Computed values

When orthorhombic K4Zn2SnGe (Amm2) is calculated with r²SCAN, the C44 is 3.9 GPa, the C55 is 19.4 GPa and the C66 is 6.8 GPa. When tetragonal ScZrMoO6 (P42nm) is calculated with r²SCAN+U, the C11 is 269 GPa, the C12 is 184 GPa, the C13 is 155 GPa, the C33 is 388 GPa, the C44 is 95.8 GPa and the C66 is 192 GPa. When monoclinic CrFe2GaN (C2/m) is calculated with r²SCAN, the C44 is 66.0 GPa, the C55 is 73.7 GPa, the C66 is 75.4 GPa, the C15 is -0.8 GPa, the C25 is 1.0 GPa and the C35 is -2.9 GPa. When monoclinic SrCuSbTe3 (P21/m) is calculated with r²SCAN+rVV10, the C44 is 18.1 GPa, the C55 is 17.3 GPa, the C66 is 34.5 GPa, the C15 is -0.8 GPa, the C25 is -1.3 GPa and the C35 is 0.3 GPa. When Fe3S8 (R-3) is calculated with r²SCAN, the C15 is -2.6 GPa. We ran r²SCAN+rVV10 on triclinic C10H16CdN2O4S4 (P-1) and found that its C45 is -0.7 GPa, its C46 is -1.0 GPa and its C56 is 2.4 GPa. We ran r²SCAN+rVV10 on monoclinic thorium triselenide (ThSe3) (P21/m) and found that its C46 is 0.7 GPa. When C8H6EuNO8 (P-1) is calculated with r²SCAN+rVV10, the C45 is 2.0 GPa, the C46 is 1.2 GPa and the C56 is 3.4 GPa. When monoclinic W2O3(PO4)2 (P21/m) is calculated with r²SCAN, the C11 is 94.3 GPa, the C12 is 42.6 GPa, the C13 is 17.2 GPa, the C22 is 290 GPa, the C23 is 28.6 GPa and the C33 is 121 GPa. When monoclinic CoNiPd (C2/m) is calculated with r²SCAN, the C46 is 18.2 GPa. We ran r²SCAN on Y5Co2Sb (Fmmm) and found that its C44 is 43.4 GPa, its C55 is 41.4 GPa and its C66 is 26.3 GPa. We ran r²SCAN+rVV10 on monoclinic Ca5GeSe6 (C2/m) and found that its C11 is 101 GPa, its C12 is 27.4 GPa, its C13 is 36.8 GPa, its C22 is 101 GPa, its C23 is 36.7 GPa and its C33 is 92.4 GPa.